Simulation summary

According to hybrid DFT (HSE06), an As vacancy near the interface of Al2O3 on As-terminated GaAs(001) (9.4 Å into the GaAs from interface 1, the upper As-terminated (001) face of GaAs against Al2O3, at a site bonded to 4 Ga) (remark: one site in one model; one charge is only metastable; this method missed its lab check) has a vertical level above valence band of GaAs (charge +2 to +1) of 0.44 eV, a relaxation energy after the vertical transition (charge +2 to +1) of 0.73 eV and a mass-weighted displacement ΔQ between the charge states (+2/+1) of 11.2 amu^½ Å.
According to hybrid DFT (HSE06), a Ga vacancy near the interface of HfO2 on GaAs(110) (1.1 Å into the GaAs from interface 2, the lower (110) face of GaAs against HfO2, at a site bonded to 3 As + 1 O) (remark: one site in one model; the defect moves or rebonds away from this site; this method missed its lab check) has a vertical level above valence band of GaAs (charge 0 to -1) of 0.47 eV, a relaxation energy after the vertical transition (charge 0 to -1) of 0.39 eV, a vertical level above valence band of GaAs (charge -1 to 0) of -0.15 eV, a relaxation energy after the vertical transition (charge -1 to 0) of 0.22 eV and a mass-weighted displacement ΔQ between the charge states (0/-1) of 4.5 amu^½ Å.